Computed values

[r²SCAN ΔSCF] ZB AsGa, pair made of a copper substitutional on gallium and interstitial hydrogen, charge -1, atom: As with 1 H at 1.54 Å and 3 Ga at 2.45 Å, 1.5 Å from the defect (remark: such values missed their lab check; one k-point can split like atoms by about 0.3 eV): As 3d XPS chemical shift relative to the defect-free host = 0.10 eV, As 3d BE shift due to initial-state effects, relative to the perfect lattice = 0.02 eV, final-state contribution to the As 3d core-level shift relative to the perfect crystal = 0.08 eV
[PBEsol ΔSCF on HSE06 geometries] pseudomorphic Al0.25Ga0.75As on GaAs(001), As atom (bonded to 1 Al at 2.42 Å and 3 Ga at 2.45 to 2.49 Å; 4.1 Å from the defect's centre; 4.9 Å into the Al0.25Ga0.75As from the interface) at Ga on As's site (charge -2; 5.0 Å into the Al0.25Ga0.75As from the interface) in a stack (remark: atoms' shifts narrowly missed their lab check; one small model of the interface; the alloy is an ordered stand-in): As 3d BE shift vs. the same atom without the defect = -0.49 eV, initial-state As 3d binding energy shift relative to the same atom in the defect-free structure = -0.48 eV, As 3d chemical shift due to final-state effects, relative to the same atom in the defect-free system = -0.01 eV
[HSE06 ΔSCF on r²SCAN geometries] diamond (C), pair made of arsenic on a lattice site and magnesium on a lattice site, charge +1, atom: As with 6 C at 1.86 to 2.32 Å and 1 Mg at 2.21 Å, part of the defect (remark: such values missed their lab check; one k-point can split like atoms by about 0.3 eV): As 3d BE shift referenced to the arsenic-on-carbon defect with charge +1 = -0.74 eV
[r²SCAN ΔSCF] cubic AsB [F-43m], pair made of a silicon substitutional on arsenic and interstitial hydrogen, charge 0, atom: As with 4 B at 2.04 to 2.07 Å, 2.9 Å from the defect (remark: such values missed their lab check; one k-point can split like atoms by about 0.3 eV): As 3d XPS chemical shift relative to the defect-free host = 0.14 eV, As 3d BE shift due to initial-state effects, relative to the perfect lattice = 0.12 eV, final-state contribution to the As 3d core-level shift relative to the perfect crystal = 0.02 eV